Task: estimate the PET-OMAD-S (machine-learned potential) result for Cd2Zn2STe3 in Pmm2.
Answer: volume 29 Å³ per atom

Q: What does GGA-PBEsol give for AgBS2 in I-42d?
A: The volume is 16 Å³ per atom.

Task: estimate the HSE result for SrZnSi in P6_3/mmc.
Answer: density of states within about 0.2 eV of the Fermi level 0.126 states/eV per atom

Q: What does MS1 give for MnSn in P2_13 (on the lattice of MnGe)?
A: The density of states within about 0.2 eV of the Fermi level is 0.367 states/eV per atom, the spin polarisation near the Fermi level is -49.23 % and the largest spin moment on one atom is 2.279 μB.

Task: estimate the LDA result for Ba2Bi2O2Te2S in C2/m (remark: doubtful).
Answer: mean electron mass 0.25 electron masses

Task: estimate the r²SCAN+D4 result for calcium peroxide in C2/c (+2% uniaxial strain along [010]) (remark: without LO-TO splitting).
Answer: top optical phonon 894 cm⁻¹

Task: estimate the HSE result for V2GeSn in Pmm2.
Answer: energy of formation 0.2 eV per atom

Q: What does HSE give for Li2GeMoN4 in I-4 (-1% biaxial strain in the (001) plane)?
A: The strain normal to the (001) plane is 0.933 %.

Q: What does r²SCAN give for LaSeCl in Pnma?
A: The volume is 25 Å³ per atom.

Q: What does rVV10 give for W3MoSe8 in P-6m2 (+2.4% biaxial strain in the (0001) plane)?
A: The volume is 22 Å³ per atom.

Task: estimate the GGA-PBEsol result for LiCu3 in Pm-3m (+3.6% shear strain between [110] and [001]).
Answer: energy relative to the unstrained cell 3.035 meV/atom and shear stress 2.461 GPa

Q: What does r²SCAN+D4 give for K3RbF4 in Cmmm?
A: The static permittivity is 6.

Task: estimate the HISS result for WAgNi4 in F-43m.
Answer: calculated band gap 0.0 eV

Q: What does r²SCAN give for barium pyroarsenate in Imma?
A: The volume is 13 Å³ per atom.

Task: estimate the HSE06+D3 result for HfPtSSe3 in P3m1 (+4.5% biaxial strain in the (0001) plane).
Answer: lattice constant a 3.846 Å, lattice constant c 11.23 Å, density 7.416 g/cm³, mean distance to the nearest neighbour 2.571 Å, shortest distance from S to its first shell of neighbours 2.571 Å and longest distance from S to its first shell of neighbours 2.571 Å

Task: estimate the PET-OMAD-S (machine-learned potential) result for Ga3P2As in Imm2.
Answer: shear modulus (Hill average) 42.43 GPa, Young's modulus (Hill average) 106.5 GPa, Poisson's ratio (Hill average) 0.255, Vickers hardness (empirical estimate) 6.407 GPa, longitudinal speed of sound in a polycrystal 5.310 km/s and transverse speed of sound in a polycrystal 3.045 km/s